Computed values

1. MnCl2·H2O [Pnma, no. 62]: r2SCAN+U+rVV10 field gradient Vzz (Mn) -2.28 ×10²¹ V/m², field gradient's asymmetry (Mn) 0.45, quadrupole coupling size (Mn) 18.2 MHz, highest NQR line (Mn) 5.27 MHz, field gradient Vzz (O) -16.0 ×10²¹ V/m², field gradient's asymmetry (O) 0.61
2. Li2MgPd2In2 [R-3m, no. 166]: r2SCAN volume 17.0 Å³/atom